First-principles data

alpha-AlLiO₂ in #166 by HSE06 -> formation enthalpy -2.8 eV per atom [experimental value: AlLiO2 (phase not stated): formation enthalpy = -1190 kJ/mol (298 K)]
Zn₃CuLi₂ in #164 by r²SCAN -> formation enthalpy -0.2 eV per atom
NbRbO₂ in #194 by HSE06 -> formation enthalpy -2.0 eV per atom
Ba3Sc2O5Cl2 in I4/mmm by r²SCAN -> formation enthalpy -3.4 eV per atom
Li2CdSb in F-43m by r²SCAN -> formation enthalpy -0.3 eV per atom
ScSrSiH in #187 by HSE06 -> formation enthalpy -0.5 eV per atom
Nb₂NaKN₄ in #82 by HSE06 -> formation enthalpy -0.8 eV per atom
Ta₂AgLaO₇ in #119 by r²SCAN -> formation enthalpy -2.9 eV per atom
TiHfS₄ in #164 by r2SCAN+D4 -> formation enthalpy -1.6 eV per atom
Lu3CuSiS7 in P63 by r²SCAN -> formation enthalpy -1.7 eV per atom
NbAs2S2 in P3m1 by r2SCAN+D3 -> formation enthalpy -0.7 eV per atom
SnCaSe₂ in #141 by r2SCAN+rVV10 -> formation enthalpy -1.4 eV per atom
Sc3Pd2Bi3 in P3m1 by r2SCAN+rVV10 -> formation enthalpy -0.9 eV per atom
BaHgGeSe4 in Ama2 by r2SCAN+rVV10 -> formation enthalpy -1.0 eV per atom
ScTlTe₃ in #14 by r²SCAN -> formation enthalpy -0.8 eV per atom
SnPo in #166 by r2SCAN+rVV10 -> formation enthalpy -0.2 eV per atom
Ti₂CaSrO₆ in #40 by HSE06 -> formation enthalpy -3.3 eV per atom
InTlTe in #156 by r2SCAN+rVV10 -> formation enthalpy -0.3 eV per atom
Ca₃Sb₅AsO₁₈ in #150 by r²SCAN -> formation enthalpy -2.0 eV per atom
Cu₃NiY₄Si₄ in #194 by r²SCAN -> formation enthalpy -0.8 eV per atom
AlTlTe₂ in #140 by r2SCAN+rVV10 -> formation enthalpy -0.6 eV per atom
DyPtGa in Pnma by r²SCAN -> formation enthalpy -1.2 eV per atom
Zr2Zn in I4/mmm by GGA-PBEsol -> formation enthalpy -0.2 eV per atom
delafossite CuBO₂ by r²SCAN -> formation enthalpy -1.1 eV per atom